DFT results

- orthorhombic NiTa2Se5: r²SCAN+rVV10 density 7.65 g/cm³, energy above competing phases -25 meV/atom, cohesive energy 5.22 eV/atom, states at Fermi level 0.183 per eV per atom
- MgMnPF (P4/nmm): r2SCAN meta-GGA density 2.98 g/cm³, energy above competing phases 223 meV/atom, cohesive energy 3.92 eV/atom, states at Fermi level 0.08 per eV per atom
- YCuO3 (R3m): r2SCAN meta-GGA net moment 0.00 μB/atom
- VMoBr6 (P-6): r²SCAN+rVV10 volume 26.2 Å³/atom
- KLiS2O7 (P1): r2SCAN meta-GGA energy of formation -1.77 eV/atom
- TmBO3 (Ama2): r2SCAN meta-GGA energy of formation -3.33 eV/atom
- V7Al3 (I4/m): r2SCAN meta-GGA largest atomic moment 1.88 μB, magnetisation 0.00 T, size of the spin polarisation at Fermi level 0.0 %
- Cs7Sn4I3 (P-43m): r²SCAN+rVV10 (remark: the crystal is unstable) energy to give off solid I 2.90 eV per I atom
- Sr2UZrO6 (P21/c): r²SCAN+U volume 15.0 Å³/atom
- W4FeCoB4 (P4/m): r2SCAN meta-GGA largest atomic moment 2.27 μB, magnetisation 0.00 T, size of the spin polarisation at Fermi level 0.0 %, lead of parallel spins over the best other order -5 meV per magnetic atom
- Mn3Cr3Se8 (R-3m): r²SCAN+rVV10 net moment 1.64 μB/atom
- BiScO2Cl2 (P4mm): HSE06 hybrid DFT calculated band gap 4.09 eV